DFT results

Crystal; Case; Functional; Remark; Thermodynamically stable charge state for all Fermi levels in the gap of amorphous In3GaZn2O8 [e]
interstitial H near the interface of amorphous Al2O3 on amorphous In3GaZn2O8; 2.1 Å into the amorphous In3GaZn2O8 from interface 1, bonded to 1 O at charge +1, bonded to 1 In + 1 Zn at charge -1; HSE06 hybrid DFT; "one site in one model; shallow levels aren't counted; includes a wider rearrangement of the stack"; 1